Calculated properties

Task: estimate the SOGGA result for magnesium germanium nitride (R3̄m, no. 166) (remark: doubtful: the gap is so narrow that the bands may be inverted).
Answer: mean electron mass 0.17 electron masses